| crystal | space group | case | method | remark | formation energy [eV] |
|---|---|---|---|---|---|
| monoclinic TeAsI | P2_1/m | neutral antisite As on the I sublattice, 24-site supercell, all Δμ = 0 relative to the elemental phases | r2SCAN+D3(BJ) | - | 2.17 |
| tetragonal HfPd14Al | P4/mmm | neutral Pd monovacancy (site 2 of 5), 32-site supercell, all Δμ = 0 relative to the elemental phases | r2SCAN meta-GGA | - | 1.13 |
| monoclinic GeSi5C5Sn | P2 | neutral Si monovacancy (site 2 of 3), 24-site supercell, all Δμ = 0 relative to the elemental phases | DFT (PBEsol) | - | 1.89 |
| triclinic Sr3Pt4Ga7 | P-1 | neutral Pt monovacancy (5-fold site), 28-site supercell, all Δμ = 0 relative to the elemental phases | r2SCAN+SOC | doubtful: it includes the strain energy of another functional's geometry | 2.21 |
| monoclinic Sn2OF2 | C2/m | neutral Sn monovacancy (3-fold site), 30-site supercell, all Δμ = 0 relative to the elemental phases | rVV10 | - | 3.48 |
| trigonal Cd2Zn4SeTe5 | P3m1 | neutral Cd monovacancy (site 1 of 2), 36-site supercell, all Δμ = 0 relative to the elemental phases | r2SCAN+D3(BJ) | - | 2.19 |
| monoclinic NbW3SSe7 | Pm | neutral antisite Se on the W sublattice (site 2 of 3), 24-site supercell, all Δμ = 0 relative to the elemental phases | r2SCAN meta-GGA | doubtful: it includes the strain energy of another functional's geometry | 5.00 |
| cubic Ti3Ga | Pm-3n | neutral H interstitial, supercell of 32 atoms, under gallium-rich conditions | PET-MAD-S 1.6 (machine-learned potential) | - | -0.61 |